DFT results

Hg₄CdSe₂Te₃ (R3m, #160); SG4 (remark: doubtful: it includes the strain energy of another functional's geometry); formation energy from the elements -0.2 eV atom⁻¹
δ-AuSn (P63/mmc), +1% biaxial strain in the (0001) plane; PBEsol+D3(BJ); electronic density of states near the Fermi level (within about 0.2 eV) 0.322 states/eV per atom; average electron speed at the Fermi level 11.62 10⁵ m/s; strain energy 2.053 meV atom⁻¹; mean biaxial stress (tension positive) 1.757 GPa
NbMnAl (P63/mmc); DFT (r2SCAN) (remark: doubtful); atomic volume 16 Å3/atom
niobium tantalum vanadium carbide (NbTaV₂C₄) (C2/m, #12); OFR2 (remark: doubtful: it includes the strain energy of another functional's geometry); formation energy from the elements -0.6 eV atom⁻¹
Nb₃Fe₂Ni intermetallic (I4/mmm, #139); DFT (r2SCAN) (remark: doubtful); calculated electronic band gap 0.0 eV
lithium aluminum sulfide (LiAlS₂) (I4̄2d, #122); PET-OMAD-S (machine-learned potential); lowest optical phonon frequency at Γ (imaginary shown as negative) 127.2 1/cm
CsKSeF₆ (P312, #149); SevenNet-l3i5 (machine-learned potential) (remark: without LO-TO splitting); highest phonon wavenumber at q = 0 (without LO–TO splitting) 525 1/cm
C₆H₈FNTe₂ (P4₁, #76); HSE06+D3; calculated density 2.818 g/cm^3; average nearest-neighbor distance ⟨dNN⟩ 1.218 Å; unit-cell edge length a 7.265 Å; lattice parameter c 16.45 Å; average distance from the Te site to its 2 nearest neighbors 2.151 Å
Pt₇Ni intermetallic (Fm3̄m, #225); EAM (force field); atomic volume 14 Å3/atom
potassium platinum hydride (KPtH₃) (P6₃/mmc, #194); DFT-PBEsol; B0 32 GPa
NiCo₆Pt intermetallic (P6̄m2, #187); MACE-MPA-0 (machine-learned potential); lowest optical phonon frequency at Γ (imaginary shown as negative) 98.00 1/cm
tantalum cobalt boride (Ta₂CoB₂) (Immm, #71); DFT (r2SCAN); atomic volume 11 Å3/atom